* pyrochlore samarium stannate, temperature: 300, grain: 20, mass of: Sm, mass: 30.0: Boltzmann equation in the hybrid HSE06, with Sm's mass set to 30 average κ_L at 300 K (HSE06 BTE, one element's mass modified) 6.06 W/(m K), κ_L along the highest-κ_L direction with one element's mass modified (BTE, HSE06, 300 K) 6.06 W/(m K), lattice thermal conductivity along the least conductive direction at 300 K (BTE, HSE06, atomic mass of one element changed) 6.06 W/(m K), phonon thermal conductivity anisotropy (highest/lowest direction) at 300 K from the Boltzmann equation in HSE06, with mass substitution on one element 1.00, directionally averaged lattice thermal conductivity of the isotopically pure crystal at 300 K from the Boltzmann transport equation using HSE06, with an altered atomic mass for one element 6.09 W/(m K), mean relative phonon linewidth at 300 K (BTE, HSE06, one element's mass changed) 3.04 %
* Ga2Zn15Y2 in No. 166, (10-11) slab: r²SCAN surface energy γ 1.15 J/m2
* Cd2Si2AsP3 in C2: r²SCAN maximum directional lattice thermal conductivity at 300 K from the Boltzmann transport equation with r2SCAN 10.80 W/(m K)
* Li4P2O7 (lithium pyrophosphate) in No. 2: HSE optical dielectric constant 2.27, frequency of the lowest Γ-point optical mode 99 1/cm, top of the phonon spectrum at Γ with the LO–TO correction applied 1271 1/cm